{"compound": "the reaction SiH3N(C(CH3)(NCH3))(CH3)* → SiH2N(C(CH3)(NCH3))(CH3)* + H* on Cu(111)", "method": "rev-vdW-DF2", "remark": "this method missed its lab check; it probably has a faster way to split", "activation barrier from the adsorbed reactant [eV]": 0.04, "energy of the transition state relative to the gas-phase reactant [eV]": -0.86}
{"compound": "clean GaN(10-10) surface", "system": "surface Ga atom (bonded to 3 N, and to S of the adsorbate; 0.1 Å above the adsorbate-free surface's top heavy atom) beside reacted EtSH (split into C2H5S (on Ga) and H (on N)), coverage 1.01 × 10¹⁴ cm⁻²", "method": "r2SCAN on r2SCAN+rVV10 geometries", "remark": "other products may be lower", "Bader charge of Ga (ground state) [e]": 1.53, "Bader charge of Ga (with the core hole, counting its charge) [e]": 1.79}
{"compound": "[In(NH₂OH)(H₂O)₅]³⁺ + NH₂OH ⇌ [In(NH₂OH)₂(H₂O)₄]³⁺ + H₂O in water", "system": "ligand, in any protonation state: hydroxylamine", "method": "ωB97M-V/SMD//B3LYP-D4 with 12 explicit outer waters plus a DLPNO-CCSD(T) correction found without them", "remark": "the same calculation in ωB97M-V/SMD missed its lab check; the method's mean absolute error on like measurements is 2.3 log units", "log10 of the binding constant at 25 °C": 1.3}
{"compound": "gas-phase dissociative ionization e⁻ + Si(NH2)(OMe) → Si(NH2)⁺ + OCH3 + 2 e⁻", "method": "PBE0-D3(BJ)//ωB97X-D3(BJ)", "remark": "not checked against measurements", "thermochemical threshold energy at 0 K [eV]": 11.32}
{"compound": "interstitial F in amorphous In-Ga-Zn oxide (In:Ga:Zn = 1:1:2)", "system": "at a site where it rests at charge -1 as a fluoride ion, with F bonded to Zn at 2.00 Å, Ga at 2.10 Å, Zn at 2.14 Å, Fermi level at the conduction band minimum, against ½F2", "method": "HISS", "remark": "a learned potential made the glass; not checked against measurements; one site in one model; includes a lasting rearrangement of the glass", "formation energy (charge -1) [eV]": -3.48}
{"compound": "WCl₅-adsorbed hydroxylated α-Al₂O₃ (0001) surface, 15.3 bridging OH groups/nm²", "system": "associative (non-dissociative) adsorption at 0.73 nm⁻²", "method": "HSE06-D3//r2SCAN+rVV10", "remark": "not checked against measurements; at best metastable, as a reacted form is lower in r2SCAN+rVV10; a bond of the surface opens", "adsorption energy (negative if bound) [eV]": -1.55}
{"compound": "isolated system of one neutral copper atom and one neutral rhodium atom", "system": "lowest state found, impact parameter b = 0, vs. Ecm", "method": "scalar-relativistic CCSD(T)", "remark": "not checked against measurements", "distance of closest approach (at 1 eV) [Å]": 1.799, "distance of closest approach (at 3 eV) [Å]": 1.695, "distance of closest approach (at 10 eV) [Å]": 1.508, "distance of closest approach (at 30 eV) [Å]": 1.296, "distance of closest approach (at 100 eV) [Å]": 1.048, "distance of closest approach (at 300 eV) [Å]": 0.822}
{"compound": "amorphous Ta2O5 with 4.7 OH per nm²", "system": "bis(ethylcyclopentadienyl)ruthenium adsorbed on a full inhibitor layer of acetic acid (bound by AcOH + OH* → C2H3O2* + H2O; 3.9 per nm²), 1.27 nm² cell, gas at 10 Pa", "method": "transition-state theory on r2SCAN+rVV10", "remark": "not checked against measurements; one patch of a glass that a learned potential made; the slab has a lower form; with estimated vibrations", "log10 of the equilibrium fractional coverage by the intact molecule, ignoring reactions (250 °C)": -7.1}